the aqueous reaction Si(NH2)3(N(SiH3)2) + H3PO4 → Si(NH2)3(OP(O)(OH)2) + SiH3(NHSiH3), undissociated molecules at 1 mol/L in pure water, no explicit solvent | ωB97M-V/SMD//B3LYP-D4 (remark: checked against only a few measurements) | ΔrG(25 °C): -74.5 kJ mol⁻¹ | ΔE_elec of reaction: -77.4 kJ mol⁻¹